DFT results

compound & system & theory & distance between the yttrium solute and its closest molybdenum neighbor [Å] & Bader partial charge of the Y impurity atom [e] & volume of the Voronoi polyhedron around the Y solute [Å³] \\
\hline
Y at the Σ9 (221)[1-10] symmetric tilt grain boundary in bcc Mo & most stable site, one solute atom per 0.89 nm² & r2SCAN & 2.87 & 1.47 & 20.7 \\